First-principles data

Calculations on an O vacancy near the interface of SiO2 on the polar faces of 4H-SiC (2.6 Å into the amorphous SiO2 from interface 1, the Si face, (0001), of 4H-SiC against SiO2) with TASK (remark: one site in one model; a metastable level in HSE06; the carrier is trapped on other atoms nearby; the same calculation in HSE06 missed its lab check) yield a position of the +2/+1 charge transition level relative to the valence-band maximum of 4H-SiC of 0.70 eV.